Calculated properties

compound  symmetry  system  method  remark  result  experiment
Co<sub>5</sub>MoRhTa  P4/mmm  -  MACE-MPA-0 (machine-learned potential)  without LO-TO splitting  highest optical phonon frequency at Γ 244 cm^-1  -
CaCl<sub>6</sub>Hf  R-3  -  LDA  -  calculated bandgap 3.62 eV  -
CGaSc<sub>2</sub>Y  P4/mmm  -  LAK  -  electronic density of states near the Fermi level (within about 0.2 eV) 0.135 states/eV per atom  -
CSi<sub>13</sub>  Imm2  -  MEAM (force field)  -  average volume per atom 18.6 Å^3/atom  -
FH<sub>6</sub>NSi  R3m  at 0.5 GPa  HSE06+D3  doubtful: two programs disagree under rev-vdW-DF2  unit-cell parameter c 15.09 Å; shortest H nearest-neighbour distance 1.052 Å  -
fcc Fe  Fm-3m  -  AM05  -  magnetic moment 2.42 μB/atom  Fe (fcc, Fm-3m): saturation moment per atom = 2.5 μB (film, metastable fcc, epitaxial, high-spin, lattice constant 3.65 A)
IrN<sub>2</sub>  P2<sub>1</sub>/c  -0.75% (100) biaxial strain  HSE06  -  calculated bandgap 1.10 eV  -
CuO<sub>2</sub>Sn  C2/m  -4.5% (010) biaxial strain  r²SCAN+D3(BJ)  -  lattice parameter a 10.33 Å; b 5.079 Å; unit-cell parameter c 5.463 Å; calculated density 5.847 g/cc; average nearest-neighbor distance 1.988 Å; shortest O nearest-neighbour distance 1.922 Å  -